First-principles data

The [010] step on the (100) surface of Co in Fm-3m, no. 225 (unreconstructed, one layer high, from the vicinal (501) surface with terraces 8.7 Å wide) was studied in r2SCAN+rVV10 on rescaled PBEsol geometries (remark: this method missed its lab check), where its step formation energy per period equals 636 meV and its step formation energy per length equals 181.6 meV/Å.